crystal	symmetry	system	theory	Bader charge of Os (at the transition state) [e]	magnetic moment of Os (at the transition state) [μB]	relaxation volume (at the transition state) [Å³]	shortest Os-N distance (at the transition state) [Å]	shortest Os-Ta distance (at the transition state) [Å]
TaN	P-6m2	diffusion of interstitial Os	DFT (r2SCAN)	-0.72	0	25.5	2.03	2.34